DFT results

Calculations on Ba2P [P-3m1] with r2SCAN+rVV10 yield a volume of 50.1 Å³ per atom. With r2SCAN with HSE06 band edges, we obtain for Li on Mg's site in Mg2Al4Si5O18 [Cccm] (remark: further charges may be stable) an emission width at 300 K (electron capture at charge 0) of 0.86 eV. Calculations on stannite Cu2ZnSiTe4 [I-42m] with r2SCAN+rVV10 yield an energy of formation of -0.21 eV per atom. Calculations on hexagonal RbPbIO6 (10-12) [P6322] (outermost layer O, subsurface O and 2 O) with r2SCAN yield an outer atoms move out from slab middle (O) of -0.28 Å. With HSE06, we obtain for substitutional N on the S site in rhombohedral CdInPS [R3m] a transition level above valence band (0/-1) of 0.06 eV and a transition level below conduction band (0/-1) of 1.52 eV. With HSE06, we obtain for a S interstitial in NaCl-type strontium sulphide a transition level above valence band (+2/+1) of 0.12 eV, a transition level below conduction band (+2/+1) of 3.33 eV, a transition level above valence band (+1/0) of 0.24 eV, a transition level below conduction band (+1/0) of 3.21 eV, a transition level above valence band (0/-2) of 3.37 eV and a transition level below conduction band (0/-2) of 0.08 eV. With r2SCAN, we obtain for monoclinic double perovskite Sr2ScNbO6 (010) (outermost layer 2 O, subsurface Sr2ScNbO2, from the bulk band edges) an electron affinity of 3.06 eV. With r2SCAN with HSE06 band edges, we obtain for a Cu vacancy in tetragonal Cu2InAlSe4 [I-4] (Wyckoff position 2c at (0, 0.5, 0.25), growth conditions giving the defect its lowest formation energy) a formation energy with Fermi level at valence band top (charge 0) of 0.52 eV and a formation energy with Fermi level at valence band top (charge -1) of 0.60 eV.